DFT results

[RPBE] Ru migration in bulk Mo (remark: the same calculation in r2SCAN missed its lab check): migration barrier of the pair of substitutional Ru and a vacancy on Mo sites = 1.09 eV